Simulation summary

formula	symmetry	case	method	remark	result	observed
ordered CuAl0.5Ga1.5O4	R-3m, #166	-	r²SCAN	-	lowest Γ-point phonon frequency excluding acoustic modes (imaginary reported as negative) 136.6 1/cm	-
TaAlIr3	Cmcm	-	r²SCAN	-	lowest Γ-point phonon frequency excluding acoustic modes (imaginary reported as negative) 57.67 1/cm	-
CdSiN2	I-42d	+2.4% biaxial strain in the (001) plane, other dimensions held	GGA-PBEsol	-	lowest Γ-point phonon frequency excluding acoustic modes (imaginary reported as negative) 116.0 1/cm; ε∞ (isotropic average) 6.023; isotropically averaged refractive index n(λ → ∞) 2.454; optical birefringence (extraordinary minus ordinary) -0.075	-
graphite (C)	P63/mmc	-1% uniaxial strain along [1-100]	r²SCAN+rVV10	-	lowest Γ-point phonon frequency excluding acoustic modes (imaginary reported as negative) 47.11 1/cm	-
Ta2W	P4/nmm, #129	-	r²SCAN	-	lowest Γ-point phonon frequency excluding acoustic modes (imaginary reported as negative) 75.25 1/cm	-
Sn3NO4F3	R3, #146	2.5 GPa	GGA-PBEsol	-	lowest Γ-point phonon frequency excluding acoustic modes (imaginary reported as negative) 44.94 1/cm	-
NbNiAl	F-43m	-	GGA-PBEsol	-	lowest Γ-point phonon frequency excluding acoustic modes (imaginary reported as negative) 265.7 1/cm	-
moganite (SiO2)	C2/c, #15	ε_biax = +1.5% in the (100) plane	r²SCAN	-	lowest Γ-point phonon frequency excluding acoustic modes (imaginary reported as negative) 57.29 1/cm; ε∞ (isotropic average) 2.337; isotropically averaged refractive index n(λ → ∞) 1.529	unstrained SiO2 (amorphous): electronic permittivity = 2.098 (extrapolated from visible refractive index, refractive index dispersion), refractive index = 1.458 (fibre core)
NbRh	P4/mmm, #123	-	GGA-PBEsol	-	lowest Γ-point phonon frequency excluding acoustic modes (imaginary reported as negative) 157.5 1/cm	-
HfO2	Pca21, #29	2.5 GPa	GGA-PBEsol	-	lowest Γ-point phonon frequency excluding acoustic modes (imaginary reported as negative) 126.2 1/cm; lattice thermal conductivity at room temperature, averaged over x, y and z 13.52 W m-1 K-1; average κL at room temperature (isotopically pure) 13.57 W m-1 K-1	HfO2 (monoclinic, P21/c) at ambient pressure: thermal conductivity = 1.67 W/(m K) (311 K)
VCo2	Immm, #71	-	r²SCAN	doubtful	lowest Γ-point phonon frequency excluding acoustic modes (imaginary reported as negative) 168.7 1/cm	-
BaMgSnSe4	P4/nbm, #125	-	GGA-PBEsol	-	lowest Γ-point phonon frequency excluding acoustic modes (imaginary reported as negative) 33.63 1/cm; ε∞ (isotropic average) 5.781; isotropically averaged refractive index n(λ → ∞) 2.404; optical birefringence (extraordinary minus ordinary) 0.065	-